TlHgAuS2 in P2/c; r2SCAN+rVV10; mean Bader atomic volume of thallium: 28.7 Å^3; mean Bader atomic volume of mercury: 22.4 Å^3; mean Bader atomic volume of gold: 25.7 Å^3; mean Bader atomic volume of sulfur: 24.4 Å^3
Co3Rh in P63/mmc; r2SCAN meta-GGA; mean Bader atomic volume of cobalt: 10.5 Å^3; mean Bader atomic volume of rhodium: 15.1 Å^3
ordered Y2Sn0.25Ge0.75Te in R-3m; r2SCAN+rVV10; mean Bader atomic volume of yttrium: 16.8 Å^3; mean Bader atomic volume of tin: 40.4 Å^3; mean Bader atomic volume of germanium: 36.4 Å^3; mean Bader atomic volume of tellurium: 41.3 Å^3
Nb2CoZn3 in P63/mmc; r2SCAN meta-GGA; mean Bader atomic volume of niobium: 16.1 Å^3; mean Bader atomic volume of cobalt: 13.9 Å^3; mean Bader atomic volume of zinc: 13.3 Å^3
Sr3In3Al2 in C2/m; r2SCAN meta-GGA; mean Bader atomic volume of strontium: 22.2 Å^3; mean Bader atomic volume of indium: 41.6 Å^3; mean Bader atomic volume of aluminum: 26.4 Å^3
K2CaMgF6 in P4/mmm; r2SCAN meta-GGA; mean Bader atomic volume of potassium: 19.3 Å^3; mean Bader atomic volume of calcium: 10.8 Å^3; mean Bader atomic volume of magnesium: 4.5 Å^3; mean Bader atomic volume of fluorine: 15.7 Å^3
Na10YbSn12 in I-43m; r2SCAN meta-GGA; mean Bader atomic volume of sodium: 11.7 Å^3; mean Bader atomic volume of ytterbium: 18.9 Å^3; mean Bader atomic volume of tin: 47.1 Å^3
La3Mg3Ni2 in C2/m; r2SCAN meta-GGA; mean Bader atomic volume of lanthanum: 28.6 Å^3; mean Bader atomic volume of magnesium: 20.6 Å^3; mean Bader atomic volume of nickel: 27.2 Å^3
K8SnP4 in Fd-3m; r2SCAN+rVV10; mean Bader atomic volume of potassium: 23.7 Å^3; mean Bader atomic volume of tin: 21.3 Å^3; mean Bader atomic volume of phosphorus: 46.1 Å^3
Mg2IrSi2 in C2/m; r2SCAN meta-GGA; mean Bader atomic volume of magnesium: 6.2 Å^3; mean Bader atomic volume of iridium: 28.9 Å^3; mean Bader atomic volume of silicon: 21.3 Å^3
CsMnF4·2H2O in C2/c; r2SCAN+U; mean Bader atomic volume of cesium: 35.6 Å^3; mean Bader atomic volume of manganese: 7.8 Å^3; mean Bader atomic volume of oxygen: 18.5 Å^3; mean Bader atomic volume of hydrogen: 1.6 Å^3; mean Bader atomic volume of fluorine: 16.2 Å^3
AgTe2S4 in C2/m; r2SCAN+rVV10; mean Bader atomic volume of silver: 23.8 Å^3; mean Bader atomic volume of tellurium: 22.5 Å^3; mean Bader atomic volume of sulfur: 28.0 Å^3
Rh2NbSn in I4/mmm; r2SCAN meta-GGA; mean Bader atomic volume of rhodium: 17.3 Å^3; mean Bader atomic volume of niobium: 13.4 Å^3; mean Bader atomic volume of tin: 16.5 Å^3
FeRh2Cu in Fm-3m; r2SCAN meta-GGA; mean Bader atomic volume of iron: 10.0 Å^3; mean Bader atomic volume of rhodium: 15.7 Å^3; mean Bader atomic volume of copper: 10.5 Å^3
Cs2Sn2O3 in Pnma; r2SCAN+rVV10; mean Bader atomic volume of cesium: 37.6 Å^3; mean Bader atomic volume of tin: 29.6 Å^3; mean Bader atomic volume of oxygen: 16.3 Å^3
BaPd2Sb2 in P4/nmm; r2SCAN meta-GGA; mean Bader atomic volume of barium: 26.0 Å^3; mean Bader atomic volume of palladium: 22.2 Å^3; mean Bader atomic volume of antimony: 26.2 Å^3